ZrNiAl (P-62c)
functional: r2SCAN
formation energy: -0.68 eV/atom

NH4(HBr)Br (Imm2)
functional: r²SCAN+rVV10
formation energy: -0.51 eV/atom

Fe5Pt4 (I4/mmm)
functional: r2SCAN
formation energy: -0.25 eV/atom

KMnO4 (Pnma)
functional: r2SCAN
formation energy: -1.56 eV/atom
measured: formation enthalpy = -837.2 kJ/mol (298.15 K)

OsC6N4H8Cl4 (P-1)
functional: r²SCAN+rVV10
formation energy: -0.22 eV/atom

Fe2Pd9Te (P4/mmm)
functional: r2SCAN
formation energy: -0.16 eV/atom

Hg3NbF6 (P-31m)
functional: r²SCAN+rVV10
formation energy: -2.34 eV/atom

ScIrGe (P4/nmm)
functional: r2SCAN
formation energy: -0.91 eV/atom

Sr3La3Ge4 (Amm2)
functional: r2SCAN
formation energy: -0.76 eV/atom

MgCdSe2 (Pmn21)
functional: r²SCAN+rVV10
formation energy: -1.02 eV/atom

C7H3NF2 (P-1)
functional: r²SCAN+rVV10
formation energy: -0.22 eV/atom

LaNi4Au8 (I4/mmm)
functional: r2SCAN
formation energy: -0.22 eV/atom

CeYP2 (R-3m)
functional: r2SCAN
formation energy: -1.82 eV/atom

Y6SnP3S2 (C2/m)
functional: r2SCAN
formation energy: -1.84 eV/atom

AgZn14Ga (Amm2)
functional: r2SCAN
formation energy: 0.02 eV/atom

Ba2LaThO6 (P2_1/c)
functional: r2SCAN
formation energy: -3.25 eV/atom